Simulation summary

| formula | symmetry | system | theory | remark | result |
|---|---|---|---|---|---|
| monoclinic FeRh<sub>2</sub>Pt<sub>3</sub> | Cm, No. 8 | with the lattice vectors of FeCo<sub>2</sub>Pt<sub>3</sub> | optPBE-vdW | - | density of states within about 0.2 eV of the Fermi level 1.352 states/eV per atom; spin polarisation near the Fermi level 1.84 %; largest spin moment on one atom 2.509 μB |
| tetragonal MoPt<sub>4</sub> | I4/m, No. 87 | (001)-plane biaxial strain: +1.2% | r2SCAN | - | density of states within about 0.2 eV of the Fermi level 0.880 states/eV per atom; energy relative to the unstrained cell 4.826 meV/atom; mean in-plane stress, positive in tension 4.160 GPa |
| D022-MgAl<sub>3</sub> | I4/mmm, No. 139 | - | SCAN | - | density of states within about 0.2 eV of the Fermi level 0.365 states/eV per atom; mean Fermi velocity 12.62 10⁵ m/s |
| orthorhombic RuNiAg<sub>2</sub>Al<sub>6</sub> | Amm2, No. 38 | - | AM05 | - | density of states within about 0.2 eV of the Fermi level 0.341 states/eV per atom |
| TiPt2S2Se4 | P3m1 | at 1.5 GPa | rev-vdW-DF2 | - | density of states within about 0.2 eV of the Fermi level 0.269 states/eV per atom |
| tetragonal BaPdBN | P4/nmm, No. 129 | - | TPSS | - | density of states within about 0.2 eV of the Fermi level 0.147 states/eV per atom |
| cubic PuIn<sub>2</sub> | Fd-3m, No. 227 | - | rMS-RPBEl | doubtful: the average over energy may be far from the value at the Fermi level itself, and can even change the other way | density of states within about 0.2 eV of the Fermi level 2.558 states/eV per atom |
| orthorhombic MoIrCo<sub>5</sub>Al | Amm2, No. 38 | (100)-plane biaxial strain: -1.5% | AM05 | doubtful: the average over energy may be far from the value at the Fermi level itself, and can even change the other way | density of states within about 0.2 eV of the Fermi level 1.188 states/eV per atom |
| orthorhombic MgTiPd<sub>4</sub> | Cmmm, No. 65 | - | HSE06 | - | density of states within about 0.2 eV of the Fermi level 0.435 states/eV per atom |
| trigonal Zr<sub>3</sub>S<sub>2</sub>Se<sub>2</sub>Te<sub>2</sub> | P3m1, No. 156 | with the lattice vectors of Mo<sub>3</sub>S<sub>2</sub>Se<sub>2</sub>Te<sub>2</sub> | optB88-vdW | - | density of states within about 0.2 eV of the Fermi level 0.605 states/eV per atom |
| rhombohedral Pt<sub>3</sub>AgSi<sub>6</sub> | R-3m, No. 166 | - | PBEsol | - | density of states within about 0.2 eV of the Fermi level 0.186 states/eV per atom |
| β′-TaRu | - | - | r2SCAN | - | density of states within about 0.2 eV of the Fermi level 0.926 states/eV per atom; mean Fermi velocity 5.089 10⁵ m/s |
| Ni3In | Pm-3m | +1.8% shear strain between [110] and [001] | rVV10 | - | density of states within about 0.2 eV of the Fermi level 1.014 states/eV per atom; mean Fermi velocity 2.298 10⁵ m/s; spin polarisation near the Fermi level -52.50 %; largest spin moment on one atom 0.262 μB; energy relative to the unstrained cell 1.220 meV/atom; shear stress 1.636 GPa |
| orthorhombic Sc<sub>2</sub>Sn<sub>3</sub> | Immm, No. 71 | - | r2SCAN | - | density of states within about 0.2 eV of the Fermi level 0.528 states/eV per atom |
| tetragonal IrCo<sub>3</sub>Al<sub>4</sub> | P4/mmm, No. 123 | - | r2SCAN+rVV10 | - | density of states within about 0.2 eV of the Fermi level 0.439 states/eV per atom |
| tetragonal CaPt<sub>2</sub>GaPb | P4/nmm, No. 129 | -2.4% biaxial (001) strain at constant perpendicular cell length | PBEsol | - | density of states within about 0.2 eV of the Fermi level 0.453 states/eV per atom; mean in-plane stress, positive in tension -5.236 GPa |